orthorhombic Pd4NdLa2Mg4 (space group Immm, No. 71), same cell size and shape as Mg4La2NdAg4
functional: PBEsol
remark: doubtful: the run may have ended in a false, metastable or unconverged electronic or spin state
near-Fermi-level density of states (DOS, window half-width ≈ 0.4 eV): 1.447 states/eV per atom
spin polarisation near the Fermi level: 57.93 %